We ran HSE06 on a sheet of indium monosulfide (parallel-stacked bilayer, S on top of S) and found that its electron affinity is 4.3 eV. We ran LDA on TaWN (tantalum tungsten nitride) (R3m, no. 160) (1:1 superlattice) and found that its density of states within about 0.4 eV of the Fermi level is 0.466 states/eV per atom. When CdMgZn2S4 (cadmium magnesium zinc sulfide) (P3m1, no. 156) is calculated with PBE+D3(BJ), the theoretical band gap is 1.7 eV. We ran LDA on a sheet of tungsten disulfide (bilayer, one layer rotated by 180°, S directly above W) and found that its ionization energy is 5.5 eV. We ran PBEsol on Sr2Ca2As2O (Cmm2, no. 35) (2:2 superlattice) and found that its hole mass (harmonic mean over directions) is 0.340 m_e. When Ti2CuRuNi2Al2 (P4mm, no. 99) (1:1 superlattice) is calculated with PET-OMat-S (machine-learned potential), the volume is 13 Å³/atom. We ran optB88-vdW on a sheet of ZrSSe (remark: doubtful: it includes the strain energy of another functional's geometry) and found that its energy of formation is -1.6 eV/atom. When TiTaMo2 (C2/m) is calculated with MACE-MPA-0 (machine-learned potential), the shear modulus (Hill average) is 68.14 GPa, the Young's modulus (Hill average) is 184.8 GPa and the highest zone-centre vibration of the computed cell is 229.6 cm⁻¹. We ran PBE+D3(BJ) on a sheet of SnS2 (two layers, parallel, S over S) and found that its theoretical band gap is 1.4 eV. We ran LDA on 1T-TiSeS (1:1 superlattice) (remark: doubtful) and found that its density of states within about 0.4 eV of the Fermi level is 0.282 states/eV per atom. When a sheet of CdSc2Se4 (cadmium scandium selenide) (bilayer, 0° twist, Se over deeper-lying Se) is calculated with PBEsol, the electron affinity is 4.3 eV. When a sheet of Sb2SeTe2 (bilayer, one layer rotated by 180°, Se directly above Te) is calculated with LDA (remark: doubtful), the electron affinity is 4.1 eV.